Simulation summary

rVV10 run on YInS3 [Cmc21] finished: bulk modulus = 38 GPa
DFT-HSE06 run on Ba₄FeCoO₆ [C2/m] finished: bulk modulus = 90 GPa
DFT-PBEsol run on CdNbNi₂ [P4/mmm] finished: bulk modulus = 162 GPa
DFT-PBEsol run on LaRuP [P63/mmc] finished: bulk modulus = 128 GPa
PET-MAD-S 1.6+D3(BJ) (machine-learned potential) run on InAl4BiSb4 [Cm] finished: bulk modulus = 49 GPa
DFT-PBEsol run on In₂BNAs₂ [P3m1] finished: bulk modulus = 81 GPa
DFT-PBEsol run on CdAlPS [R3m] finished: bulk modulus = 74 GPa
DFT-PBEsol run on SrAu₄P₂ [R3̄m] finished: bulk modulus = 89 GPa
PET-OMAD-S (machine-learned potential) run on RhAl₃ [C2/c] finished: bulk modulus = 126 GPa
DFT-PBEsol run on Zr₄GaC₂P [P6̄m2] finished: bulk modulus = 154 GPa
PET-OMat-S (machine-learned potential) run on VWMo₂Si₈ [P4/mmm] finished: bulk modulus = 197 GPa
PET-OMat-S (machine-learned potential) run on CrMn₂Ni [Fm3̄m] finished: bulk modulus = 135 GPa